{"formula": "ZnSe", "sg": "F-43m", "case": "coherent twin boundary on (111), a rotation twin, repeated every 36 Å", "xc": "TASK on r2SCAN geometries", "remark": "not checked against measurements; a shift away from the gap comes only from the repetition", "theoretical decrease in band gap [eV]": -0.005, "valence band edge shift with respect to the perfect crystal [eV]": 0.003, "conduction band minimum relative to that of the pristine bulk [eV]": 0.008}